Simulation summary

Calculations on Y on Al's site next to interstitial H in wurtzite AlN (space group P63mc) (in its lowest form at each charge) with DFT-HSE06 (remark: not checked against measurements) yield a relaxation volume (charge state +1, electron reservoir at the VBM) of 14.0 Å³, a relaxation volume in charge state +1 with the Fermi level at the conduction band minimum of 21.0 Å³, a dΔE_f/dε for (001) in-plane biaxial strain (positive in tension), q = +1, ε$_{F}$ = 0 at the VBM of -221 meV/%, a lowest slope of formation energy vs. tensile strain among defect orientations, uniaxial stress along [100], charge +1, Fermi level at the valence band maximum of -80 meV/% and a max. dE_f/dε over orientations (uniaxial stress ∥ [100], tensile ε > 0, q = +1, E$_{F}$ = E$_{VBM}$) of -75 meV/%. With RPBE, we obtain for a 4-atom W cluster on TiN(111) capped by 1 ML O occupying the N sites of the following layer (lowest form found, unreacted with the surface) (remark: the same calculation in r2SCAN+rVV10 missed its lab check; rests on an intact structure that is metastable against reacting with the surface; an idealized termination) an adatom detachment energy (one atom, final state an isolated adatom) of 1.97 eV and an energy to split into supported clusters of 2 and 2 atoms of 3.72 eV. With ωB97M-V/SMD//B3LYP-D4 with no outer waters, we obtain for the neutral complex [AuCl$_{3}$(H$_{2}$O)] in water (square planar, singlet) an IAO-derived charge on the gold atom of 1.20 e, an average Cl ligand charge (IAO) of -0.47 e, a q$_{IAO}$(H2O ligand) of 0.22 e and a most positive H atomic charge (IAO) of 0.458 e. With scalar-relativistic MP2, we obtain for the Tc–Pd pair (neutral atoms, isolated) (lowest electronic state found, relative to the separate atoms) (remark: not checked against measurements) a pair potential V(r) at r = 0.9 Å of 323.8 eV, a pair potential V(r) at r = 1 Å of 194.7 eV, a pair potential V(r) at r = 1.1 Å of 118.5 eV, a pair potential V(r) at r = 1.2 Å of 72.16 eV, a pair potential V(r) at r = 1.3 Å of 43.58 eV and a pair potential V(r) at r = 1.4 Å of 25.92 eV. With DD-r2SCAN, we obtain for O-site S in monoclinic zirconium dioxide (space group #14) (in its lowest form at each charge) (remark: the supercell may bias an open shell's anisotropy; not checked against measurements) a lowest eigenvalue of the elastic dipole tensor in charge state -1, with the Fermi level at the VBM (positive for lattice expansion) of 0.0 eV, an elastic dipole tensor, middle principal component, q = -1, E$_{F}$ at VBM, positive if the defect expands the lattice of 11.1 eV and a largest principal elastic dipole component, q = -1, Fermi level referenced to and set at the VBM (positive sign for lattice dilation) of 21.6 eV. Calculations on a Si atom (in C2H6Si; bonded to 2 C, and to 3 Co of the surface) of reacted SiMe3Cl (split into C2H6Si (on Co), CH3 (on Co) and Cl (on Co)) on clean (0001) surface of cobalt (coverage 1.19 per nm²) with r2SCAN+rVV10 (remark: other products may be lower) yield a length of the shortest silicon–carbon bond of 1.89 Å, a longest Si–C bond of 1.90 Å, a distance from Si to the nearest surface Co atom of 2.26 Å, a d$_{max}$(Si–Co_surf) of 2.50 Å and a Δz above the uppermost heavy atom of the adsorbate-free surface of 1.9 Å. Calculations on interstitial Fe in 4H-SiC (space group P63mc) (4H polytype, neutral, 2 unpaired electrons) with DFT-PBEsol (remark: from a small supercell, whose images affect the defect strongly; rough, as its distortion may be an artifact of one k-point) yield a d(Fe–C) to the closest C atom of 1.87 Å, a Fe–C stretching force constant for the nearest C atom of 11.2 eV/Å², a Fe–C distance to the 2nd nearest C atom of 1.99 Å, a bond-stretching force constant between iron and its 2nd closest carbon atom of 9.5 eV/Å², a d(Fe–C) for the 3rd nearest C atom of 2.02 Å and a Fe–C bond-stretching force constant k (3rd closest C atom) of 11.3 eV/Å². Calculations on the formation of C5H5* and SiH$_{2}$* from cyclo[CH(SiH$_{2}$)CHCHCHCH]* on silicon-terminated TiSi(210) (axis convention b < c < a) with harmonic transition-state theory on rev-vdW-DF2 (remark: this method missed its lab check on barriers; the saddle is mainly another motion than the bond's breaking) yield a log10 k$_{f}$(200 °C) in s⁻¹ of 7.6, a log10 k$_{f}$(300 °C) in s⁻¹ of 8.5, a log10 k$_{f}$(400 °C) in s⁻¹ of 9.1 and a log10 of the reverse rate constant in s⁻¹ at 300 °C, per site at unit coverages of 3.9. With r2SCAN+rVV10, we obtain for initially bare Mo(100), after adsorbing 7.6 F per nm² (0.79 nm² cell) (remark: from a provisional projection; r2SCAN+rVV10's magnetism here may be an artefact) a mean F-Mo ICOHP for added F bonded to 2 Mo of -2.80 eV and a mean F-Mo bond order (ICOBI) for added F bonded to 2 Mo of 0.31. Calculations on triclinic IrTe2 (space group P-1) (r2SCAN structure, axes a < b < c) with LAK (remark: without dispersion, so weakly bound layers or chains may lie too far apart) yield a Fermi velocity averaged over the Fermi surface of 6.07 ×10⁵ m/s. With ωB97M-V//ωB97X-D3(BJ), we obtain for the gas-phase DEA reaction MoO$_{2}$Cl(NH$_{2}$) + e⁻ → MoOCl(NH$_{2}$) + O⁻ (remark: not checked against measurements; unsure, as CCSD(T) disagrees; a ground state's spin is unsure) a reaction threshold energy from thermochemistry at 0 K of 4.70 eV. With DFT-PBEsol, we obtain for the S adatom on the (111) surface of Pt (platinum) (space group #225) (unreconstructed, with the A step (close-packed, with a square microfacet), on the vicinal (557) surface with terraces 13.6 Å wide, one S per 8.3 Å of step, with S in the terrace's middle, in an hcp hollow, bonded to 3 Pt of the terrace) a height h above the ideal (unrelaxed) terrace of 1.64 Å and a closest S-Pt contact of 2.25 Å. Calculations on the reaction CH3C(C)C(CH)CH3* + O* → CH3C(C)C(C)CH3* + OH* on Ru(0001) with harmonic transition-state theory on rev-vdW-DF2 (remark: this method missed its lab check on barriers) yield a 200 °C forward rate constant per site at unit coverages, log10(k/s⁻¹) of -1.6, a 300 °C forward rate constant per site at unit coverages, log10(k/s⁻¹) of 1.0, a 400 °C forward rate constant per site at unit coverages, log10(k/s⁻¹) of 2.9 and a log10 of the reverse rate constant in s⁻¹ at 300 °C, per site at unit coverages of 4.6. Calculations on the gas-phase reaction Hf(NH2)(OMe)3 → Hf(OMe)3 + NH2 with a collision-limit estimate on CCSD(T)//PBE0-D3(BJ) (remark: not checked against measurements) yield a log10 k$_{∞}$ (s⁻¹), upper bound, 200 °C of -28.0, a log10 k$_{∞}$ (s⁻¹), upper bound, 300 °C of -19.8 and a log10 k$_{∞}$ (s⁻¹), upper bound, 400 °C of -14.0. With DFT-HSE06, we obtain for interstitial C in a stack of amorphous Al2O3 between Mo(110) electrodes with 6.2 more O per nm² (in the electrode's outer plane at interface 1, 8.9×10¹³ per cm²) (remark: one site in one model; only its sign was checked against measurements) a Δφ$_{bn}$ (positive if EWF rises) of 0.19 eV. With r2SCAN+rVV10, we obtain for Ta lattice-matched in-plane to an Au(110) substrate (3 monolayers) a work function, φ of 3.93 eV, a shortest interfacial bond length to substrate Au of 2.85 Å, an average Bader charge of the first-layer atoms of 0.76 e, an abs(μ$_{spin}$) per atom (Hirshfeld, top layer) of 0.49 Bohr magnetons and a first moment of the top layer's d-projected DOS relative to E$_{F}$ of 0.93 eV. Calculations on the reaction MoO2Cl2 → MoO2Cl* + Cl* (dissociative adsorption) on bare bixbyite In2O3(111) (1.78 nm² cell) with r2SCAN+rVV10 (remark: this method missed its lab check on barriers; no saddle was found; the barrier from the intact adsorbed state is unknown) yield an activation barrier from the start of the path of 0.00 eV. Calculations on a complex of O-site F and a vacant N site in sinoite (disilicon dinitride oxide) (charge -1, spin 1/2, about C1 symmetry, nucleus: N with 3 Si at 1.69 to 1.82 Å, 1.82 Å from the atom with the most spin) with DFT-HSE06 yield a principal component of A(¹⁴N) with the smallest absolute value of 25.7 MHz, a ¹⁴N principal hyperfine coupling constant (middle by magnitude) of 26.1 MHz, a largest-magnitude principal value of the ¹⁴N hyperfine tensor of 32.1 MHz and a core spin-polarisation contribution to the ¹⁴N Fermi contact term of -1.33 MHz. With HSE06 ΔSCF on r2SCAN+rVV10 geometries, we obtain for a C atom (bonded to 2 H, C and S) of intact adsorbed EtSH on clean α-Al$_{2}$O$_{3}$(0001) slab (coverage 0.73 per nm²) (remark: not checked against measurements) a core-level C 1s binding-energy shift (relative to C bonded to 2 H, C and S in gaseous EtSH) of -0.21 eV. With DFT-r2SCAN, we obtain for Ni substituting for Al at the metastable form of the coincidence interface of NiAl(110) with N-terminated wurtzite AlN(000-1) (most stable site, one antisite atom per 0.93 nm², matched at 8:11 surface cells, rotated by 12.4°, AlN strained by 3.7% and -2.7%) (remark: an idealized interface, with no sites tried inside the AlN; the clean interface may be only metastable) a distance from the Ni antisite atom to the nearest other Ni atom of 2.40 Å, a nearest-neighbour Ni-Al distance of the antisite atom of 2.44 Å, a Ni-antisite Bader charge of -0.72 e, a Hirshfeld spin moment of the Ni antisite atom of 0.00 Bohr magnetons and a Voronoi volume at the Ni antisite site of 11.5 Å³. Calculations on a freestanding 1.84-nm-thick (100)-oriented thin film of CoAl (cobalt aluminide) (space group #221) (13 atomic layers, both faces Al-terminated, 300 K, current along [010]) with r2SCAN on rescaled PBEsol geometries (remark: not checked against measurements) yield a ballistic conductance per unit width G/W of 11.9 G₀/nm, a G$_{ballistic}$/A of 0.504 ×10¹⁵ S/m², a ballistic conductance per unit area relative to bulk of 1.21, a σ/σ$_{bulk}$ (same constant τ) of 1.31 and a majority-spin ballistic conductance fraction G$_{maj}$/(G$_{maj}$ + G$_{min}$) of 69 %. With r2SCAN+rVV10, we obtain for rutile TiO2 with 2 Al for Ti and 1 O vacancy in 8 formula units (lowest arrangement found, (110) film strained 50% of the way to the lattice of RuO2, space group Cm) (remark: not checked against measurements) a computed energy gap of 2.6 eV. With ωB97M-V//ωB97X-D3(BJ), we obtain for the gas-phase dissociation Si(CF3)3 → Si(CF3)2 + CF3 (remark: not checked against measurements) a bond strength (BDE, 0 K) of 2.23 eV. Calculations on Pt on Zn's site in ZnInGaO4 (space group R3m) (in the growth that favours it most, with chemical potentials relative to the elements of 0 eV for Pt and -2.03 eV for Zn) with r2SCAN with HSE06 band edges (remark: not checked against measurements) yield a defect formation energy of the +2 charge state for E$_{F}$ at the valence band edge of -1.05 eV, a defect formation energy of the +1 charge state for E$_{F}$ at the valence band edge of 0.33 eV, a defect formation energy of the 0 charge state for E$_{F}$ at the valence band edge of 2.57 eV and an E$_{form}$ (E$_{F}$ at midgap) of 1.84 eV. With PBE0-D3(BJ)//ωB97X-D3(BJ), we obtain for the gas-phase dissociative electron attachment e⁻ + MoO2I2 → MoOI2⁻ + O (remark: not checked against measurements) a reaction threshold energy from thermochemistry at 0 K of 3.61 eV. Calculations on the TS for the homogeneous vapor-phase exchange of ligands that converts BBr$_{3}$ and AlH$_{3}$ into BHBr$_{2}$ and AlH$_{2}$Br (singlet path, step 2 of 2) with ωB97X-D3(BJ) yield a boron–bromine distance for the bond that the reaction cleaves of 2.90 Å, a MBO of the B–Br bond that breaks in the reaction of 0.16, an aluminum–hydrogen distance for the bond that the reaction cleaves of 1.98 Å, a MBO of the Al–H bond that breaks in the reaction of 0.18, a d(B–H) for the bond formed by the reaction of 1.21 Å and a Mayer bond order of the new B–H bond made by the reaction of 0.79. Calculations on MoCl5 adsorbed on a full inhibitor layer of hexafluoroacetylacetone (enol) (bound by Hhfac → C5HO2F6* + ½ H2; 2.0 per nm²) on bare tungsten(110) (1.48 nm² cell) with r2SCAN+rVV10 (remark: not checked against measurements) yield an adsorption energy for molecular (undissociated) adsorption, negative if favorable of -3.03 eV. Calculations on aqueous Hf(OH)2F-OHf(OH)3 (before any attack on the bond shown by the dash) with ωB97M-V/SMD//B3LYP-D4 yield a Wiberg bond index (WBI) for the Hf-O bond to the departing group of 0.92, a partial charge on the central Hf from IAO population analysis of 1.92 e, a partial charge on the leaving oxygen from intrinsic atomic orbital analysis of -0.86 e, a HOMO energy of -11.003 eV and an orbital energy of the possibly diffuse LUMO of 0.509 eV. With DFT-PBEsol, we obtain for the Σ49 (9-14)[11-2] symmetric tilt grain boundary in bcc Nb (remark: the same calculation in r2SCAN missed its lab check; a lower structure may exist; may depend on the cell's size) a γ$_{GB}$ of 1.427 J m-2. Calculations on tetragonal (P42/nmc) ZrO2 with Al on 3.12% of the cation sites, Ga on 3.12% of the cation sites and compensating vacancies on 1.56% of the O sites (stress-free, one quasi-random Zr30AlGaO63 cell) with r2SCAN+rVV10 yield a V/N$_{cation}$ of 33.33 Å³. With HISS, we obtain for an O vacancy with added F near the interface of amorphous Al2O3 on amorphous InGaZnO4 (0.6 Å into the amorphous Al2O3 from interface 1) (remark: one site in one model; a lower structure may be missing; not checked against measurements) an energy change on passivation, atoms exchanged with F$_{2}$ molecules, Fermi level at midgap of amorphous InGaZnO$_{4}$ (negative if exothermic) of -2.69 eV and an E$_{reaction}$ (passivation by HF, −1/2 H$_{2}$) at E$_{F}$ = E$_{midgap}$ of a-InGaZnO$_{4}$, negative for exothermic of 0.35 eV. Calculations on a freestanding 0.72-nm-thick (110)-oriented thin film of Al$_{3}$Sc (scandium trialuminide) (space group #221) (5 atomic layers, both faces Al-terminated, with 4.2 H atoms/nm² adsorbed in an ordered layer on the top face, 300 K, current along [1-10]) with RPBE on rescaled r2SCAN geometries (remark: not checked against measurements) yield a ballistic Landauer conductance per unit width at μ − E$_{F}$ = -0.2 eV of 6.08 G₀/nm, a ballistic Landauer conductance per unit width at μ − E$_{F}$ = -0.1 eV of 5.84 G₀/nm, a ballistic Landauer conductance per unit width at μ − E$_{F}$ = +0.1 eV of 5.70 G₀/nm and a ballistic Landauer conductance per unit width at μ − E$_{F}$ = +0.2 eV of 5.52 G₀/nm.